Calculated properties

compound	symmetry	functional	imaginary part of the dielectric constant due to interband transitions at 3 eV	imaginary part of the dielectric constant due to interband transitions at 5 eV
YMgZr$_2$	P4mm	r²SCAN	12	5.1